crystal; system; method; remark; work of adhesion (between the lower Mo and the upper Nb3Al) [J/m²]
bcc Mo(110) / Nb-terminated A15 Nb3Al(001) junction; layers bottom-up, 12:3 surface cells, max. strain 2.6%, close-packed directions parallel; PBEsol; "the same calculation in r2SCAN missed its lab check; an idealized interface"; 5.15